Computed values

With PBEsol+DMFT, we obtain for a (100)-oriented surface of nickel tantalum oxide NiTa2O6 [P42/mnm, No. 136] (7.1 Å film) a calculated bandgap energy of 3.3 eV.

Calculations on a (110)-oriented surface of Mg5La4Y intermetallic [P4/mmm, No. 123] (11.0 Å film) with GGA-PBEsol yield a surface energy σ of 0.9 J/m^2.

Calculations on a Sc_Zr center (site 1 of 2) in Hf4Zr3Ti intermetallic [Pmn21, No. 31] (1 in 12) with r2SCAN+SOC (remark: doubtful: it includes the strain energy of another functional's geometry) yield a ΔE_sub of -0.1 eV.

Calculations on a neutral V_Ga center (next to 2 N) in Ga4Al4N5As3 [Cm, No. 8] (32-atom cell, from the pure elements) with PET-OMAD-S (machine-learned potential) yield a formation enthalpy of 0.7 eV.

With r²SCAN, we obtain for a Bi_Ti center in ilmenite NiTiO3 (1 in 8) (remark: not the ground state) a largest on-site spin moment of 1.673 Bohr magnetons.

With r²SCAN, we obtain for a (11-20)-oriented surface of CaY3 intermetallic [P-6m2, No. 187] (7.2 Å film) a surface energy σ of 0.9 J/m^2.

Calculations on a (010)-oriented surface of manganese rhodium germanide Mn2Rh3Ge [Cmmm, No. 65] (12.8 Å film) with r²SCAN yield a net magnetic moment μ of 1.6 μB per atom.

With rev-vdW-DF2, we obtain for a 2D slab of Janus SnSSe [P3m1, No. 156] (2 layers) an electron effective mass m* of 0.34 m_0.

With HSE06, we obtain for Zn substituting for Ag in AgCu4AuSn2 [Amm2] (1 in 4) (remark: doubtful: it includes the strain energy of another functional's geometry) a ΔE_sub of -0.1 eV.

Calculations on a neutral V_Mg center (site 2 of 2) in magnesium cadmium mercury telluride Mg2CdHg4Te7 [R3m, No. 160] (42-atom cell, from the pure elements) with r2SCAN+SOC (remark: doubtful: it includes the strain energy of another functional's geometry) yield a formation enthalpy of 3.4 eV.

Calculations on Hf4Sb2AsP [P-3m1, No. 164] with HSE06 yield a D(E) averaged from about 0.2 eV below to about 0.2 eV above EF of 0.178 states/eV per atom.

Calculations on the (100) surface of Sn2SbSe4 [Fdd2] (10.4 Å film) with r2SCAN+rVV10 (remark: doubtful: it includes the strain energy of another functional's geometry) yield a surface energy σ of 0.4 J/m^2.

With GGA-PBEsol, we obtain for GeN3Br [P21/m] a directionally averaged hole effective mass (harmonic mean) of 1.484 m_0, a GH of 8.22 GPa, a Hill-averaged Young's modulus of 19.95 GPa, a maximum zone-centre vibrational frequency of the computational cell of 2230 cm^-1, a νH of 0.213 and an aggregate compressional wave velocity VP of 2.493 km/s.

Calculations on a P_Ge center (site 1 of 2) in Si4CGe3 [P-4m2, No. 115] (1 in 12) with r2SCAN+SOC (remark: doubtful: it includes the strain energy of another functional's geometry) yield a ΔE_sub of -0.4 eV.

Calculations on the (0001) surface of Y2Pt6Si [R-3m] (5.8 Å film) with AM05 yield an electron work function of 4.7 eV.

With optPBE-vdW, we obtain for In3AlN3As [Pm, No. 6] a D(E) averaged from about 0.4 eV below to about 0.4 eV above EF of 0.149 states/eV per atom.

Calculations on an Al_Co center (site 1 of 3) in RhCo7 intermetallic [P-6m2, No. 187] (1 in 21) with r²SCAN yield a D(E) averaged from about 0.4 eV below to about 0.4 eV above EF of 0.832 states/eV per atom, a spin polarization near the Fermi level of -60.65 %, a total spin moment per cell of 36.76 Bohr magnetons and a largest on-site spin moment of 1.852 Bohr magnetons.

With HSE06, we obtain for a (100)-oriented surface of AcZnPO [P4/nmm, No. 129] (14.3 Å film) an average nearest-neighbor distance ⟨dNN⟩ of 2.407 Å, a slab thickness between the outermost nuclei of 12.48 Å and a min. internuclear distance of 2.327 Å.

With r²SCAN, we obtain for a neutral V_Cl center in Rb2PdBr4Cl2 [I4/mmm, No. 139] (36-atom cell, from the pure elements) a formation enthalpy of 1.2 eV.

With AM05, we obtain for a (110)-oriented film of RhCu4Al5 intermetallic (about 9 Å thick ({310} on the underlying cubic axes), with Ni for the outermost Cu) a calculated bandgap energy of 0.0 eV.

Calculations on CsScGeBr6 [P312, No. 149] with GGA-PBEsol yield an elastic tensor component C33 of 14.19 GPa, an elastic tensor component C44 of 5.21 GPa, a νH of 0.349, an aggregate compressional wave velocity VP of 2.361 km/s, an isotropic aggregate VS of 1.139 km/s and a Debye temperature from elastic constants of 113.4 K.

With r²SCAN, we obtain for a neutral Sb vacancy in a sheet of SbAsO3 (30-atom cell) (remark: doubtful) an IP of 6.8 eV.

With r²SCAN, we obtain for a neutral Se_S center in FeSeS [P21/c, No. 14] (24-atom cell) a calculated largest Eg near the Fermi energy of 0.997 eV and a calculated energy of the lowest unoccupied state relative to the highest occupied state of 0.997 eV.

Calculations on a (11-20)-oriented surface of francium ruthenium fluoride FrRuF6 [R-3m, No. 166] (4.1 Å film) with GGA-PBEsol yield a CBM depth below vacuum of 6.0 eV.

Calculations on a neutral Rh vacancy (12-fold site) in YRh3P [I4mm] (25-atom cell) with r²SCAN (remark: doubtful: the average over energy may be far from the value at the Fermi level itself, and can even change the other way) yield a D(E) averaged from about 0.4 eV below to about 0.4 eV above EF of 0.530 states/eV per atom.

Calculations on BaIr2Sn2 intermetallic [I4/mmm, No. 139] with GGA-PBEsol (remark: without LO-TO splitting) yield a top zone-centre optical mode of 208 cm^-1.

With PET-OMat-S (machine-learned potential), we obtain for the sodium lithium chromium oxide NaLi2CrO4 [I-42m, No. 121] a bulk modulus B0 of 54 GPa.

With r²SCAN, we obtain for a (10-10)-oriented surface of rhombohedral BaBiO3 (5.3 Å film) a D(E) averaged from about 0.2 eV below to about 0.2 eV above EF of 0.432 states/eV per atom.

Calculations on a Ta_Sc center (8-fold site) in Sc4AgZnGa2 intermetallic [R-3m, No. 166] (1 in 16) with GGA-PBEsol yield a D(E) averaged from about 0.4 eV below to about 0.4 eV above EF of 0.724 states/eV per atom.

With HSE06, we obtain for the indium gallium aluminum arsenide In2GaAlAs4 [Amm2, No. 38] a calculated bandgap energy of 1.0 eV.

Calculations on a Lu_Sc center in rock-salt ScN [Fm-3m, No. 225] (1 in 16) with GGA-PBEsol yield a D(E) averaged from about 0.4 eV below to about 0.4 eV above EF of 0.042 states/eV per atom.

Calculations on a Mn_Ta center in barium lanthanum tantalum oxide Ba2LaTaO6 [R-3, No. 148] (1 in 4) with r2SCAN+rVV10 (remark: doubtful: the moment doesn't fit the electron count, so bands are partly filled on this k-mesh) yield a total spin moment per cell of 3.874 Bohr magnetons and a largest on-site spin moment of 2.607 Bohr magnetons.